{"formula": "monoclinic Ni2GeSi", "sg": "P21", "xc": "DFT-PBE", "remark": "doubtful: it includes the strain energy of another functional's geometry", "ΔE_f [eV/atom]": -0.2}